Relaxed structures from a DFT study of the etch step HBr(g) → Br (on 1 Y) + H (on 1 O) (HBr splitting its H-Br bond, starting over Y and O) on hydroxylated bixbyite Y2O3(111), with 3.1 bridging OH per nm²

They can include metastable forms and reference structures, such as a clean host or a free molecule. Learned potentials proposed many of the starting structures, and made any amorphous part.

A slab (BrH13O78Y48), relaxed in r2SCAN+rVV10 with the first 49 atoms held:
140
Lattice="14.9658 0 0 -7.4829 12.9608 0 0 0 25" pbc="T T F"
H -1.825 3.313 6.002
H 5.525 9.718 6.001
H -3.696 12.884 6
H 0.259 6.599 6.153
H -1.896 9.438 6.152
H 1.63 9.884 6.155
O -1.912 3.443 6.949
O 5.454 9.577 6.948
O -3.539 12.894 6.947
O 0.044 6.606 7.089
O -1.782 9.615 7.089
O 1.737 9.692 7.09
O 3.625 6.319 7.573
O -3.821 6.657 7.573
O 0.195 12.936 7.573
O 10.947 0.073 7.771
O 9.253 3.141 7.771
O 2.074 3.438 7.77
O 5.58 3.372 7.772
O 7.615 6.438 7.772
O 9.425 9.44 7.77
Y -1.958 5.545 8.085
Y 3.656 8.487 8.086
Y -1.699 11.879 8.085
Y 3.739 2.058 8.239
Y 7.326 2.067 8.162
Y 11.31 2.204 8.24
Y 9.509 5.306 8.162
Y 5.612 5.577 8.162
Y 7.398 8.688 8.24
Y 1.765 5.472 8.427
Y -0.001 8.637 8.361
Y -3.624 8.691 8.426
Y 1.857 11.748 8.427
Y 0.221 2.395 8.503
Y -5.519 11.567 8.505
Y 5.295 11.95 8.504
O 1.839 0.818 8.775
O 13.335 1.179 8.775
O 7.274 10.954 8.776
O 5.481 0.798 9.087
O 11.531 4.343 9.086
O -0.263 4.528 9.118
O 5.435 7.81 9.087
O 3.69 10.464 9.118
O -3.429 10.92 9.118
O -1.657 7.545 9.301
O 1.773 7.75 9.302
O -0.12 10.617 9.302
O 7.581 2.298 10.326
O 5.711 5.236 10.31
O 9.17 5.381 10.315
O 11.015 1.921 10.495
O 3.648 2.443 10.479
O 7.783 8.576 10.478
O 2.048 5.164 10.631
O -4.045 8.602 10.641
O 0.236 2.15 10.731
O -5.736 11.687 10.732
O 5.511 12.078 10.724
O 1.983 12.158 10.651
Y 2.101 0.946 11.113
Y 13.096 1.336 11.113
Y 7.253 10.663 11.109
Y 5.624 1.331 11.197
Y 10.984 4.171 11.198
Y 5.842 7.422 11.19
Y 0.009 4.33 11.308
Y -3.746 10.79 11.321
Y 3.736 10.807 11.321
Y 7.493 4.309 11.377
Y 9.126 1.209 11.544
Y 3.964 4.452 11.458
Y 1.874 7.312 11.533
Y 9.346 7.287 11.492
Y -2.109 7.678 11.53
Y 0.218 10.923 11.527
O -0.22 6.496 11.901
O 1.975 9.532 11.903
O -1.768 9.898 11.903
O 4.027 0.024 12.014
O 12.947 3.478 11.975
O 5.497 9.459 12.003
O 7.191 0.045 12.234
O 11.312 6.179 12.188
O 3.937 6.708 12.175
O 5.782 3.226 12.405
O 7.39 6.326 12.401
O 9.264 3.38 12.451
O 13.197 0.848 13.339
O 1.639 1.107 13.35
O 7.629 10.976 13.348
O 0.295 4.141 13.506
O -4.059 10.67 13.524
O 3.809 11.173 13.503
O 3.406 4.299 13.564
O 9.483 7.832 13.594
O 9.48 0.831 13.678
O -1.843 7.796 13.841
O 0.163 10.606 13.829
O 1.636 7.48 13.856
Y -0.202 6.252 14.14
Y -2.011 9.991 14.15
Y -1.716 3.162 14.169
Y 2.205 9.68 14.169
Y 5.639 9.873 14.207
Y -3.861 12.906 14.223
Y 7.479 12.953 14.29
Y 3.625 6.473 14.413
Y -3.729 6.568 14.423
Y 5.291 3.434 14.494
Y 0.135 12.734 14.466
Y 11.296 0.132 14.635
Y 1.914 3.078 14.573
Y 9.446 3.052 14.64
Y 7.646 6.578 14.551
Y 9.18 9.727 14.575
O 4.028 8.583 14.846
O -2.049 5.196 14.854
O 9.399 5.261 14.943
O 5.673 5.544 14.919
O -1.944 12.131 14.889
O 7.197 2.242 14.969
O 11.422 2.35 14.959
O 3.776 1.987 15.102
O 7.288 8.675 15.091
O -0.04 2.037 15.555
O 2.096 11.6 15.578
O 5.75 11.906 15.572
O -5.685 11.981 15.561
O 1.88 5.216 15.689
O -3.867 8.749 15.675
H 7.301 2.085 15.926
H -0.297 2.061 16.481
H 5.836 11.697 16.506
H 1.973 11.787 16.514
H -5.572 12.174 16.495
H 1.789 5.345 16.637
H -3.714 8.763 16.623
Br 9.111 1.317 17.188

A slab (BrH13O78Y48), relaxed in r2SCAN+rVV10 with the first 49 atoms held:
140
Lattice="14.9658 0 0 -7.4829 12.9608 0 0 0 25" pbc="T T F"
H -1.825 3.313 6.002
H 5.525 9.718 6.001
H -3.696 12.884 6
H 0.259 6.599 6.153
H -1.896 9.438 6.152
H 1.63 9.884 6.155
O -1.912 3.443 6.949
O 5.454 9.577 6.948
O -3.539 12.894 6.947
O 0.044 6.606 7.089
O -1.782 9.615 7.089
O 1.737 9.692 7.09
O 3.625 6.319 7.573
O -3.821 6.657 7.573
O 0.195 12.936 7.573
O 10.947 0.073 7.771
O 9.253 3.141 7.771
O 2.074 3.438 7.77
O 5.58 3.372 7.772
O 7.615 6.438 7.772
O 9.425 9.44 7.77
Y -1.958 5.545 8.085
Y 3.656 8.487 8.086
Y -1.699 11.879 8.085
Y 3.739 2.058 8.239
Y 7.326 2.067 8.162
Y 11.31 2.204 8.24
Y 9.509 5.306 8.162
Y 5.612 5.577 8.162
Y 7.398 8.688 8.24
Y 1.765 5.472 8.427
Y -0.001 8.637 8.361
Y -3.624 8.691 8.426
Y 1.857 11.748 8.427
Y 0.221 2.395 8.503
Y -5.519 11.567 8.505
Y 5.295 11.95 8.504
O 1.839 0.818 8.775
O 13.335 1.179 8.775
O 7.274 10.954 8.776
O 5.481 0.798 9.087
O 11.531 4.343 9.086
O -0.263 4.528 9.118
O 5.435 7.81 9.087
O 3.69 10.464 9.118
O -3.429 10.92 9.118
O -1.657 7.545 9.301
O 1.773 7.75 9.302
O -0.12 10.617 9.302
O 7.592 2.295 10.32
O 5.714 5.243 10.303
O 9.172 5.381 10.313
O 11.024 1.925 10.489
O 3.636 2.437 10.472
O 7.784 8.575 10.477
O 2.044 5.165 10.631
O -4.044 8.599 10.641
O 0.227 2.148 10.735
O -5.737 11.682 10.732
O 5.511 12.081 10.735
O 1.995 12.156 10.654
Y 2.1 0.943 11.111
Y 13.087 1.333 11.116
Y 7.254 10.658 11.11
Y 5.625 1.334 11.197
Y 10.98 4.181 11.191
Y 5.841 7.415 11.188
Y 0.024 4.336 11.296
Y -3.745 10.786 11.321
Y 3.736 10.799 11.322
Y 7.483 4.303 11.372
Y 9.139 1.21 11.538
Y 3.972 4.442 11.465
Y 1.881 7.308 11.535
Y 9.342 7.285 11.49
Y -2.111 7.679 11.531
Y 0.224 10.931 11.542
O -0.222 6.493 11.906
O 1.981 9.526 11.909
O -1.763 9.896 11.9
O 4.026 0.018 12.012
O 12.949 3.48 11.979
O 5.494 9.455 12.001
O 7.211 0.061 12.221
O 11.314 6.177 12.188
O 3.94 6.701 12.176
O 5.752 3.241 12.352
O 9.275 3.379 12.436
O 7.391 6.323 12.395
O 1.618 1.098 13.346
O 7.617 10.978 13.348
O 13.136 0.89 13.394
O 0.296 4.134 13.509
O -4.057 10.651 13.526
O 3.807 11.154 13.522
O 3.418 4.282 13.562
O 9.483 7.818 13.591
O 9.579 0.858 13.675
O 0.165 10.629 13.821
O 1.635 7.463 13.858
O -1.848 7.789 13.855
Y -1.635 3.181 14.126
Y -0.204 6.262 14.14
Y -1.981 10.002 14.142
Y 2.18 9.661 14.175
Y 5.638 9.838 14.209
Y -3.875 12.89 14.217
Y 7.461 12.947 14.292
Y 3.647 6.429 14.414
Y -3.746 6.551 14.422
Y 5.398 3.34 14.507
Y 7.638 6.559 14.549
Y 0.076 12.873 14.463
Y 9.231 3.013 14.615
Y 1.959 3.072 14.573
Y 9.182 9.712 14.576
Y 11.262 0.023 14.69
O 7.245 2.188 14.738
O 4.024 8.558 14.841
O -2.055 5.167 14.853
O 9.374 5.226 14.938
O 5.697 5.501 14.904
O -1.956 12.132 14.877
O 3.788 1.957 15.086
O 7.288 8.661 15.089
O 11.485 2.395 15.204
O -0.028 2.038 15.554
O 2.08 11.576 15.59
O 5.753 11.871 15.586
O -5.71 11.974 15.557
O 1.886 5.2 15.693
O -3.911 8.701 15.694
H 11.366 2.528 16.155
H -0.258 2.076 16.486
H 5.86 11.651 16.516
H 1.97 11.766 16.527
H -5.588 12.168 16.49
H 1.808 5.329 16.642
H -3.753 8.72 16.642
Br 9.463 1.312 17.202
